RbTl(SH)₂ (space group I4/m) by r2SCAN meta-GGA → mean electron effective mass 0.33 electron masses
Ru₂TaGe (space group I4/mmm) by r2SCAN meta-GGA → reflectance (450 nm) 53 %, reflectance (550 nm) 50 %, reflectance (633 nm) 47 %, reflectance (650 nm) 47 %
beta-silver(I) iodate by r2SCAN+rVV10 → mean Bader basin volume (Ag) 17.2 Å³, mean Bader basin volume (I) 15.5 Å³, mean Bader basin volume (O) 13.5 Å³
Hf₃Cu₄Si₄ (space group Immm) by r2SCAN meta-GGA → electrons per atom (filled shells, Hf 5d) 3.3, band centre from the Fermi level (filled shells, Hf 5d) -2.71 eV, electrons per atom (filled shells, Cu 3d) 9.6, band centre from the Fermi level (filled shells, Cu 3d) -4.25 eV, electrons per atom (filled shells, Si 3p) 3.3, band centre from the Fermi level (filled shells, Si 3p) -4.00 eV